Computed values

amorphous phase of In-Ga-Zn-O with 3:2:1 cation stoichiometry, In atom (neighbours O at 2.06, 2.16, 2.21, 2.29, 2.35, 2.40 and 2.48 Å; nearest metal Zn at 2.88 Å; 4.09 Å from the defect) at an O vacancy holding one H (charge 0; as H on metal; the missing O was bonded to 4 In; nearest metals In at 2.1 Å, In at 2.1 Å, In at 2.1 Å, In at 2.6 Å and In at 2.9 Å) by r²SCAN (remark: not checked against measurements; a learned potential made the glass; it may ionize in a larger cell; this method's Ga and In couplings were 30 to 70% too small in two measured radicals; the isotropic part lacks core polarization; this form is never the stable one in HSE06) => isotropic ¹¹⁵In hyperfine coupling 138 MHz, principal ¹¹⁵In hyperfine value (smallest in size) 135 MHz, principal ¹¹⁵In hyperfine value (middle in size) 135 MHz, principal ¹¹⁵In hyperfine value (largest in size) 143 MHz
Os2Al3 (space group I4/mmm), free-standing 1.76 nm thick (110) film, 8 atomic layers, 300 K, current along [1-10] by RPBE on rescaled r²SCAN geometries (remark: not checked against measurements) => ballistic conductance per width (Fermi level shifted by -0.2 eV) 13.7 G₀/nm, ballistic conductance per width (Fermi level shifted by -0.1 eV) 14.0 G₀/nm, ballistic conductance per width (Fermi level shifted by +0.1 eV) 9.29 G₀/nm, ballistic conductance per width (Fermi level shifted by +0.2 eV) 7.66 G₀/nm
pristine (111) facet of Al, ordered monolayer of the phosphonic acid C4H11O3P (R-PO(OH)2 → RPO3* + H2, R = butyl), 4.84 molecules/nm², 1 per cell by BEEF-vdW on rev-vdW-DF2 geometries (remark: this kind of calculation missed its lab check; such changes were mostly too negative; a thicker slab binds a little more weakly; the molecules pull a cation off the surface, and may etch it) => change in work function on coating -1.77 eV
Ti-site P in amorphous TiSi, average over sites by RPBE on r²SCAN geometries (remark: not checked against measurements; a learned potential made the glass) => substitution energy (against bulk P and bulk Ti) 1.17 eV
the reaction SiHCl3* → SiCl3* + H* on Si-terminated Mo3Si(110) precovered with 14.8 F per nm², 1.35 nm² cell by RPBE//rev-vdW-DF2 (remark: the surface itself rearranges; the layer rearranges into a higher form than its reference, and a lower one may exist; the layer rearranges into a lower form than its reference; the layer has a lower arrangement that the search missed; counts from the reactant's rearranged layer; the top may be too high, as its layer is in a higher form than the reactant's; may include a further rebuilding of the surface; the barrier may be too low, as DFT didn't follow the whole path) => reverse activation barrier from the separately adsorbed products 1.36 eV
hydroxylated α-Al2O3(1-102) with terminal and bridging OH densities of 4.1 and 4.1 nm⁻², band of the O-H stretch of hydrogen-bonded OH bonded to three Al (the highest in wavenumber of 3 such; one mode per cell) at the reacting site after the step O-H* + SiMe3(NMe2) → O-SiMe3* + HNMe2, in-plane cell area of 1.2 nm² by GGA-PBEsol (remark: not checked against measurements; the product may have lower forms) => infrared intensity (per cell, field normal to the surface) 300 km/mol
Mg/Nb co-substituted Pca2₁ ZrO2 (Mg on 6.25% of cation sites, Nb on 12.5% of cation sites), fully relaxed, single Zr26Nb4Mg2O64 SQS by r²SCAN => mean static permittivity (at fixed strain) 28.3, static permittivity along the long axis a (at fixed strain) 23.1, static permittivity along b (at fixed strain) 30.5, static permittivity along the polar axis c (at fixed strain) 31.3
baddeleyite-type hafnium oxide, Cu(i)–Y(Hf), +1 charge state, S = 1/2, symmetry close to C1 by HSE => net spin on all the Cu atoms 0.64 electrons, net spin on all the Hf atoms -0.01 electrons, net spin on all the O atoms 0.38 electrons, net spin on all the Y atoms 0.00 electrons
Pca2_1 Hf0.5Zr0.5O2(111) ferroelectric capacitor with Pt(111) electrodes under short-circuit boundary conditions, 6 cation planes thick, ordered alloy, fcc Pt strained to fit the film, abrupt single-domain model, polarization counted from cubic fluorite, with 1/2 O added and 1/2 H added for each outermost cation at its top interface, polarized away from the top interface by HSE06 band edges on the r²SCAN+rVV10 line-up (remark: this method missed its lab check; an electrode reconstructed) => electron barrier (interface that the polarization points away from) 3.35 eV, electron barrier (interface that the polarization points toward) 2.79 eV, hole barrier (interface that the polarization points away from) 2.39 eV, hole barrier (interface that the polarization points toward) 2.95 eV
bare, distorted (100) surface of cubic TaN, surface Ta atom (bonded to 5 N, and to Cl and Ti of the adsorbate; 0.5 Å below the adsorbate-free surface's top heavy atom; one of 2 alike) beside intact adsorbed TiCl4, 0.65 nm⁻² coverage by r²SCAN ΔSCF on r²SCAN+rVV10 geometries (remark: its lab check passed, but had no case like this; the thin slab distorts; the surface is metastable, as it has a lower form; the slab is probably too thin, so it may be 0.4 eV off; its calibration, in a metal, may not carry over) => core-level Ta 4f7/2 binding energy (from the Fermi level, calibrated to one measured line) 23.87 eV
clean TiN(100) surface after addition of 5.6 O/nm², recoil ejection of TiO2 from the surface, 16.89 eV recoil along the outward surface normal applied to TiO2 as a unit, bridging ligands included, 2 Ti-N and 2 O-Ti surface bonds, Ti 1.04 Å beneath the topmost atom, 0.71 nm² supercell, T = 0 K, single MD trajectory by r²SCAN molecular dynamics => kinetic energy of the TiO2 along the normal (at 8.41 fs) 14.44 eV, kinetic energy of the TiO2 along the normal (at 17.26 fs) 10.78 eV, kinetic energy of the TiO2 along the normal (at 28.59 fs) 7.58 eV, kinetic energy of the TiO2 along the normal (at 40.54 fs) 5.60 eV, kinetic energy of the TiO2 along the normal (at 56.41 fs) 4.03 eV, kinetic energy of the TiO2 along the normal (at 73.26 fs) 2.99 eV
gallium vacancy near the heterointerface of pseudomorphic Al0.5Ga0.5N grown on GaN(0001), 1.6 Å deep on the Al0.5Ga0.5N side of interface 1 with Ga-polar (0001) GaN, 4 N neighbours by r²SCAN (remark: one site in one model; the defect moves or rebonds away from this site; a broken-symmetry spin state; the same calculation in HSE06 missed its lab check) => effective correlation energy U (charge +2) -0.70 eV, effective correlation energy U (charge +1) 0.34 eV
a-Ta2O5 with OH coverage of 4.7 nm⁻², C atom (in C4H10AlO; bonded to 3 H and C; one of 2 alike) of the adsorbed product of the step O-H* + AlMe2(OiPr) → O-AlMe(OiPr)* + CH4, 0.79 nm⁻² coverage by r²SCAN+rVV10 (remark: one small patch, and a learned potential made the glass; the surface is metastable, as it has a lower form; the product may have lower forms) => bond length C-H 1.09 Å, bond length C-C 1.52 Å, height above the adsorbate-free surface's top heavy atom 2.9 Å
bilayer of BiTeBr (Br-Bi-Te from the bottom) on BiTeBr (Te-Bi-Br from the bottom) midway between AbC AcB and AbC BaC stacking, stacking listed bottom to top, anions in uppercase by HSE06-D3(BJ) on r²SCAN+rVV10 geometries (remark: not checked against measurements; sensitive to the layer spacing, which this method didn't relax) => energy relative to AbC AcB stacking 26.28 meV per unit cell
(10-10) LaCl3, reaction La(HCOO)2* + Cl* + HCOOH(g) → La(HCOO)3* + HCl(g) at a top La atom (originally bonded to 8 Cl), surface area of 1.96 nm² per cell by r²SCAN+rVV10 (remark: not checked against measurements) => reaction energy of the ligand's uptake -0.04 eV
silicon, Mn(Si) center, q = +1, S = 2/2, without phonon–carrier scattering, n_def = 1×10²⁰ cm⁻³ by r²SCAN + T-matrix and Boltzmann transport (remark: this method missed its lab check on dopants that give free carriers; leaves out scattering by the defect's spin or reorientation) => lattice thermal conductivity at 300 K (with only the defect's mass change) 126 W/(m K), lattice thermal conductivity at 300 K (with only the defect's force-constant change) 83.1 W/(m K)
α-cristobalite SiO2(101) with 4.9 Cl per nm², etch step (*O)3SiCl + HCl(g) → (*O)2SiCl2 + *OH (HCl breaking the Si-O back bond), 1.63 nm² cell by r²SCAN+rVV10 => change in the cell's outward dipole (with the products adsorbed, from the surface before the step) 0.06 e Å
bare hexagonal La2O3(0001), etch step CH3F(g) → CH3 (on 1 O) + F (on 3 La), with the surface's La-O formed (CH3F breaking its C-F bond), 1.20 nm² cell by r²SCAN+rVV10 (remark: not checked against measurements) => adsorption energy before reaction (negative if bound) -0.43 eV, reaction energy (from the separated reactants to the product) -1.61 eV
zircon-type hafnium silicate, Se(O) center by r²SCAN with HSE06 band edges (remark: an unsure finite-size correction; the host's gap may be too narrow) => transition level above valence band (+4/+1) 1.77 eV, transition level below conduction band (+4/+1) 5.48 eV
reaction Rh(Cp)* + O* → Rh(cyclo[CCHCHCHCH])* + OH* on Rh(100) by rev-vdW-DF2 (remark: this method missed its lab check) => activation barrier from the separately adsorbed reactants 1.40 eV
SiH4(a) → SiH3(a) + H(a) on Si-terminated NbSi2(10-12) predosed to a coverage of 9.1 Cl atoms/nm², in-plane cell area 1.53 nm² by optB88-vdW//rev-vdW-DF2 (remark: the same calculation in rev-vdW-DF2 missed its lab check on clean surfaces' barriers; the surface itself rearranges; an adsorbed state may be short-lived; the layer has a lower arrangement that the search missed; the layer rearranges into a higher form than its reference, and a lower one may exist; the search may have missed a lower arrangement of the layer; may include a further rebuilding of the surface; the barrier may be far too high, as the top wasn't joined to the reactant; no saddle, as the path falls straight to the products) => energy of the proposed path's top above the adsorbed reactant 0.74 eV
conversion of aqueous [In(C2H3O2)2(H2O)4]⁺ and C2H3O2⁻ into dissolved [In(C2H3O2)3(H2O)3] plus H2O, ligand, in any protonation state: acetate by LC-ωPBE-D3(BJ)/SMD//B3LYP-D4 with no outer waters (remark: the same calculation in ωB97M-V/SMD missed its lab check; the method's mean absolute error on like measurements is 10.4 log units) => log10 of the binding constant at 25 °C 8.6
monoclinic zirconia (space group #14), N(O)–Cl(O), charge -1, spin 1/2, on the O site with 4 Zr at a mean 2.21 Å and the O site with 3 Zr at a mean 2.09 Å, about C1 symmetry, nucleus: Zr with 7 O at 2.06 to 2.28 Å, 3.11 Å from the atom with the most spin by PBEsol on HSE06 geometries => net spin on the atom (in its Voronoi cell) 0.158 electrons
the reaction CH3OH* → CH3* + OH* on Mo(321) precovered with 6.3 I per nm², 1.11 nm² cell by optB88-vdW//rev-vdW-DF2 (remark: the same calculation in rev-vdW-DF2 missed its lab check on clean surfaces' barriers; a structure isn't fully relaxed; the program warned about an electronic state) => activation barrier from the adsorbed reactant 1.33 eV, reverse activation barrier from the separately adsorbed products 2.62 eV, energy of the transition state relative to the gas-phase reactant 0.55 eV, energy of the transition state less that on the clean surface, both relative to the gas 0.88 eV